Computed values

Y₂CoNi [P4/mmm, #123] | GGA-PBEsol | single-crystal elastic constant C12 51.67 GPa | single-crystal elastic constant C13 66.73 GPa | single-crystal elastic constant C33 162.2 GPa | single-crystal elastic constant C44 37.36 GPa | highest spin moment of any atom 0.661 μ_B | Poisson's ratio (Hill) 0.311
CrS [P6₃/mmc, #194] | r²SCAN (remark: not the ground state) | single-crystal elastic constant C12 81.80 GPa | single-crystal elastic constant C13 47.01 GPa | single-crystal elastic constant C33 171.7 GPa | single-crystal elastic constant C44 20.17 GPa | highest spin moment of any atom 3.832 μ_B | Poisson's ratio (Hill) 0.364 [expt.: CrS (monoclinic, C2/c): ordered moment = 3.4 μB (for Cr, neutron diffraction)]